tetragonal AuAl intermetallic in P4/nmm, (001) surface plane, slab thickness = 15.8 Å | HSE | density of states within about 0.2 eV of the Fermi level: 0.206 states/eV per atom
orthorhombic CoAsS(010) slab in Pmn2_1, slab thickness = 13.6 Å | r²SCAN | computed band gap: 0.00 eV; vs expt.: bulk CoAsS (cobaltite, Pca21): band gap 0.5 eV
trigonal Mg3Y3Au2Al intermetallic in P31m, Ca incorporated on the Mg sublattice (Ca_{Mg}), 1 out of 9 | GGA-PBEsol | density of states within about 0.4 eV of the Fermi level: 0.644 states/eV per atom
monoclinic VMo4 intermetallic in C2/m, (001) surface plane, slab thickness = 5.3 Å | HSE03 | density of states within about 0.2 eV of the Fermi level: 0.726 states/eV per atom